First-principles data

According to DFT (PBEsol), ScHf2Fe9 (R-3m) (uniaxial strain ε = -4.5% along [0001]) has a spin polarisation of the electronic states near the Fermi level of -9.48 %, a maximum spin magnetic moment on a single atom of 1.775 μB and a uniaxial stress (+ tensile, − compressive) of -10.71 GPa.

At the SevenNet-0 (machine-learned potential) level, InRuO3 (Pnma) shows a formation energy per atom of -1.11 eV/atom.

According to HSE06+BSE, PbCdSe2 (Pmc2_1) has a median energy of optical excitations of 4.039 eV.

At the mBEEF level, CeIrAl4Ga2 (P4/mmm) (remark: doubtful: a missing or small moment may come from starting with too little spin, or none) shows a formation energy per atom of -0.68 eV/atom.

At the r²SCAN+D3(BJ) level, C16H10HgN4O2 (P-1) (under an applied pressure of 1 GPa) shows an average electron effective mass of 0.84 m_e.

At the M06-2X level, MgPb2S2Se (I4mm) shows a calculated direct band gap of 3.800 eV.

According to DFT (LDA), RuCo2NiAl2 (P3m1) (at 7.5 GPa) has a calculated Eg of 0.00 eV.

At the DFT (PBEsol) level, BaSr2MgP2O (I4mm) shows a V/N of 24.8 A^3/atom.

At the DFT (PBEsol) level, NbHf2TaSi4 (Pmmm) shows a calculated Eg of 0.00 eV.

According to LAK, VPO5 (C2/c) has a calculated direct band gap of 1.508 eV.

According to HSE06+D3, C4H12Br4FeAs (F-43m) ([001]–[110] shear strain: +4.5%) has a magnetic moment of 0.23 μ_B/atom.

According to HISS, NbMo2Mn6Si3 (C2/m) has a V/N of 11.8 A^3/atom.

At the DFT (r2SCAN) level, NiTi (P-3) (-1% uniaxial strain along [0001]) shows a mean transverse strain ε_trans of 0.402 %.

At the WC level, Hf5Cr (Cmmm) shows a calculated Eg of 0.00 eV.

According to DFT (r2SCAN), Ca2CoAlO6 (C2/m) has a D_calc of 4.331 g/cm³, a mean distance to the closest neighbouring atom of 1.948 angstrom, an a of 9.026 angstrom, a cell length b of 5.194 angstrom, a lattice parameter c of 5.268 angstrom and a lattice angle β of the conventional cell of 125.5 °.

At the DFT (PBEsol) level, Ti2NbRu3 (Amm2) shows a D_calc of 9.213 g/cm³, a mean distance to the closest neighbouring atom of 2.532 angstrom, an a of 4.518 angstrom, a cell length b of 3.066 angstrom, a lattice parameter c of 12.80 angstrom and a mean Ru-site bond distance (CN = 12) of 2.801 angstrom.

At the DFT (PBEsol) level, VCrPt6 (P4/mmm) (-0.75% biaxial strain in the (001) plane) shows a magnetic moment of 0.49 μ_B/atom.

According to MACE-MPA-0 (machine-learned potential), Sn2Ge2SSe3 (I4/mmm) (remark: without LO-TO splitting) has a highest Γ-point phonon frequency of 148 cm⁻¹.

At the DFT (r2SCAN) level, Fe2CoPt (I4/mmm) shows a calculated Eg of 0.00 eV.

According to DFT (r2SCAN), Rb2CoF4 (I4/mmm) (spins alternating (101) planes) has a maximum spin magnetic moment on a single atom of 2.745 μB.

According to DD-r²SCANH, LiBSe2 (I-42d) has a calculated direct band gap of 3.296 eV and a median energy of optical excitations of 7.333 eV.

At the SevenNet-0 (machine-learned potential) level, HfMgTi2Sb2 (I4mm) (remark: without LO-TO splitting) shows a highest Γ-point phonon frequency of 214 cm⁻¹.

According to PET-OMAD-S (machine-learned potential), B5Al3PSb7 (Pmm2) (remark: without LO-TO splitting) has a highest Γ-point phonon frequency of 599 cm⁻¹.

According to LAK, thallium lead triiodide (Cmcm) has an average electron effective mass of 0.40 m_e.